First-principles data

According to DFT (r2SCAN), the (210) face of dinickel boride (Ni2B) (space group Cmce, orthorhombic) (ISPIN = 1) has a surface energy of 2.4 J/m2.
At the DFT (r2SCAN) level, alpha'-strontium orthosilicate (space group Pnma, orthorhombic) shows a density of 4.56 g/cm³, an energy above competing phases of 6 meV/atom and a cohesive energy of 6.09 eV/atom. Experimentally, Sr2SiO4 (Pnma) has a density of 4.5 g/cm³ (orthorhombic, 298 K).
According to r2SCAN+rVV10, CsY2CuTeSe3 (space group Cmcm, orthorhombic) has a shear modulus of 27 GPa and a Young's modulus of 69 GPa.
According to DFT (r2SCAN), Li2AlF5 (space group Cmcm, orthorhombic) has a net magnetic moment of 0.0 μB/atom.
According to DFT (r2SCAN), Li2Ta7Se12 (space group P-31m, trigonal) has a mean surface energy of the equilibrium shape of 0.58 J/m², a share of the equilibrium shape on its main form of face of 54 %, a flatness of the equilibrium shape of 2.37, an elongation of the equilibrium shape of 1 and a formation energy of a 5 nm particle of -0.890 eV per atom.
At the RPBE level, a (100)-oriented NaLiRh5CuAu4In20 surface (space group Cm, monoclinic) (remark: on the NaRhAuIn3 side of (100), C next to Rh, O to In and Na) shows a barrier to splitting gaseous CO2 in RPBE of 0.64 eV, a barrier to splitting adsorbed CO2 in RPBE of 1.18 eV, a transition-state energy for splitting CO2 in RPBE of 0.64 eV and an energy of CO2's fragments side by side in RPBE of -0.58 eV.
At the phonons alone in PBEsol, at 300 K level, Hf6Ta3Sn4C6 (space group P-3m1, trigonal) shows a mean free path of electrons at 300 K of 7.8 nm.
According to DFT (r2SCAN), a (115)-oriented Ca2Pd7Al surface (space group P4/mmm, tetragonal) has a work function of 3.9 eV.
According to r2SCAN+D4, Ti3Te7 (space group Pmmn, orthorhombic) has a volume of 29 Å³/atom.
At the r2SCAN+rVV10 level, interstitial Cu in Cd14GeSe16 (space group Cm) shows a volume that one added Cu atom takes up of 18.4 Å³ and a change of the cell's net moment with one Cu atom added of 0.87 μB.
At the DFT (r2SCAN) level, HfPo2O6 (space group P42/mnm) shows a formation energy of -1.9 eV/atom.
At the DFT (r2SCAN) level, K2Na2Nd4Nb2O13 (space group C2/c, monoclinic) shows a shear modulus of 45 GPa and a Young's modulus of 115 GPa.
According to DFT (r2SCAN), a (010)-oriented LiAlHf2N4 surface (space group Pc, monoclinic) has a surface energy of 1.9 J/m2.
According to learned potential, on a structure that it relaxed and DFT didn't, the (100) surface of SmTiO3 (space group Pnma) has an adsorption energy of N by a learned potential, on a structure that it relaxed and DFT didn't of -0.88 eV.
At the DFT (r2SCAN) level, K6Sc7Zr14O14N14 (space group R3, rhombohedral) shows a shear modulus of 87 GPa and a Young's modulus of 219 GPa.
At the DFT (r2SCAN) level, W3Ni4Pt2 (space group P21/m) shows a bulk modulus of 289 GPa.